magnesium sulfide (No. 186), (10-10) surface plane, film thickness 10.4 Å; RPBE; ionization energy: 5.84 eV